- Ta(CH₂)* → Ta* + CH₂* step on aluminum-terminated Al₃Ta(110): rev-vdW-DF2 (remark: this method puts whole depositions too far uphill) reaction energy with each species adsorbed separately 0.68 eV
- β-Si₃N₄(0001) (NH₂: 6.0 nm⁻², NH: 6.0 nm⁻²), band of the antisymmetric N-H stretch of weakly hydrogen-bonded NH2 bonded to Si (4 modes per cell) at the reacting site before the step N-H* + Hf(MeCp)2Me(OMe) → N-Hf(MeCp)2(OMe)* + CH4, 1.5 nm² cell: r2SCAN+rVV10 mean length of the bonds involved in the stretch 1.011 Å, Cartesian interatomic force constant along the bond 41.8 eV/Å², hydrogen-bonding distance r(H···N) 2.24 Å